crystal; space group; system; method; remark; E_form [eV]
Ir5Ge7; No. 107; neutral Ge-on-Ir antisite (10-fold site), germanium-rich, 36 atoms/cell; hybrid DFT (HSE06); doubtful: it includes the strain energy of another functional's geometry; 0.33